DFT results

Nb diffusion along the Σ7 (321)[-111] symmetric tilt grain boundary in bcc Mo by DFT (PBEsol) (remark: the same calculation in r2SCAN missed its lab check; may depend on the cell's width) => activation energy in the easiest direction minus the bulk's -1.17 eV, activation energy in the easiest direction minus the bulk's, plus the segregation energy -1.44 eV
ruthenium interfacial diffusion at the coincidence-lattice interface of Rh(111) against O-terminated SiO₂ α-quartz (0001), matched at 13:4 surface cells, rotated by 13.9°, SiO2 strained by -1.5% and -1.5% by DFT (PBEsol) (remark: the same calculation in r2SCAN missed its lab check; an idealized interface; not relaxed in its magnetic state) => activation energy in the easiest direction minus the bulk's -1.39 eV, activation energy in the easiest direction minus the bulk's, plus the segregation energy -1.81 eV
oxygen diffusion along the CSL heterointerface of Mo(110) and Ti-terminated TiN(111), matched at 14:13 surface cells, rotated by 0.8°, TiN strained by 0.2% and -2.7% by RPBE (remark: the same calculation in r2SCAN missed its lab check; an idealized interface; the path in the bulk is nearly flat, and its top is unsure) => activation energy in the easiest direction minus the bulk's 1.45 eV
Ru diffusion along the coincidence interface of Cu(111) with Ti(0001), matched at 4:3 surface cells, rotated by 30°, Ti strained by -0.6% and -0.6% by RPBE (remark: the same calculation in r2SCAN missed its lab check; an idealized interface; metastable, as the host can rebuild around the defect; the defect probably lies lower away from the interface) => activation energy in the easiest direction minus the bulk's -0.78 eV, activation energy in the easiest direction minus the bulk's, plus the segregation energy -1.89 eV